Simulation summary

| Formula | Space group | Case | Functional | Defect formation energy for a midgap Fermi level, minimized over the allowed atomic chemical potentials [eV] |
|---|---|---|---|---|
| MgCdSi2As4 | I-4 | B on Si's site | the study of a defect (r2SCAN, against HSE06's band edges) | 1.00 |